Q: What does LDA give for RbRhS₂ in R-3m?
A: The conduction-band effective mass is 0.34 m_e.